DFT results

* ZrFe3Co8Al4 (I4/mmm, #139), double counting: fixed, kelvin: 600: r²SCAN+DMFT at 600 K with a fixed double counting minimum of the magnetic-ion character at the VBM and at the CBM (DMFT, 0 if gapless or if the gap is set by a wide band) 0.00 %
* La2Co4Al (P-6m2, #187), double counting: fixed, kelvin: 600: PBEsol+DMFT at 600 K with a fixed double counting minimum of the magnetic-ion character at the VBM and at the CBM (DMFT, 0 if gapless or if the gap is set by a wide band) 0.00 %
* NaCu2O4 (I4_1/a, #88), double counting: following, bands: r2scan, kelvin: 600: r²SCAN+DMFT at 600 K minimum of the magnetic-ion character at the VBM and at the CBM (DMFT, 0 if gapless or if the gap is set by a wide band) 0.00 %
* LiMn2O4 (P4_332, #212), u: 4.0, double counting: following, bands: pbesol, kelvin: 600: PBEsol+DMFT at 600 K with U = 4 eV minimum of the magnetic-ion character at the VBM and at the CBM (DMFT, 0 if gapless or if the gap is set by a wide band) 12 %
* YGeRuO6 (P-31c), u: 4.7, double counting: following, bands: pbesol, kelvin: 600: PBEsol+DMFT at 600 K with U = 4.7 eV minimum of the magnetic-ion character at the VBM and at the CBM (DMFT, 0 if gapless or if the gap is set by a wide band) 53 %
* Li2Sc4HfV2N8 (P3m1, #156), double counting: fixed, bands: pbesol, kelvin: 600: PBEsol+DMFT at 600 K with a fixed double counting minimum of the magnetic-ion character at the VBM and at the CBM (DMFT, 0 if gapless or if the gap is set by a wide band) 0.00 %
* Cu3V2O8 (P2_1/c, #14): r²SCAN+DMFT at 600 K minimum of the magnetic-ion character at the VBM and at the CBM (DMFT, 0 if gapless or if the gap is set by a wide band) 39 %
* Li8LuScTi4Te13 (P3m1, #156): r²SCAN+DMFT at 600 K with a fixed double counting minimum of the magnetic-ion character at the VBM and at the CBM (DMFT, 0 if gapless or if the gap is set by a wide band) 0.00 %